Calculations on the reaction Ru(dmbd)(CO)3 → Ru(dmbd)(CO)2* + CO (Ru(dmbd)(CO)3 = tricarbonyl(2,3-dimethylbutadiene)ruthenium) on NH-terminated TiN(111) (a full NH monolayer on the sites of the next N layer) (in-plane cell area 0.93 nm²) with rev-vdW-DF2//r²SCAN+rVV10 (remark: r2SCAN+rVV10 missed its lab check on barriers; the saddle may be that of another motion) yield an activation energy E_a referenced to the adsorbed state of 1.60 eV and a transition-state energy referenced to the reactants at infinite separation of 1.05 eV.

With HSE06-D3(BJ)//r²SCAN+rVV10, we obtain for the reaction MoOCl4 → MoOCl3* + Cl* on amorphous HfO2 with 6.7×10¹⁴ OH/cm² (in-plane cell area 1.19 nm²) (remark: r2SCAN+rVV10 missed its lab check on barriers; a lower path may exist; a proton moves first, over the path's highest saddle; includes a rearrangement of the surface; one patch of a glass that a learned potential made; other bonds change too) an activation energy E_a referenced to the adsorbed state of 0.24 eV.

With HSE06-D3(BJ)//r²SCAN+rVV10, we obtain for the reaction O-H* + Ru(PhEt)(Et-chd) → O-Ru(Et-chd)(PhEt·H)* (Ru(PhEt)(Et-chd) = (1-ethyl-1,4-cyclohexadiene)(ethylbenzene)ruthenium) on α-cristobalite SiO2(101) with 4.9 single silanols per nm² (1.63 nm² cell) (remark: r2SCAN+rVV10 missed its lab check on barriers; a lower path may exist) an activation energy E_a referenced to the adsorbed state of 2.03 eV and a transition-state energy referenced to the reactants at infinite separation of 0.96 eV.